First-principles data

formula	symmetry	case	functional	BTE-calculated mean phonon thermal conductivity κ_ph at room temperature using the r²SCAN functional [W/m-K]	minimum principal component of κ_ph(300 K) from the BTE at the r²SCAN level [W/m-K]	lattice thermal conductivity anisotropy κ_max/κ_min at room temperature (dispersion-corrected r2SCAN)	mean fractional phonon linewidth ⟨Γ/ω⟩ at room temperature from vdW-corrected r²SCAN [%]	Wigner coherence term as a fraction of the total lattice thermal conductivity at room temperature (r2SCAN, Boltzmann transport) [%]
Mg₂Al₂Se₅	#164	temperature: 300	Boltzmann equation in r²SCAN+rVV10	5.93	1.07	7.8	1.9	2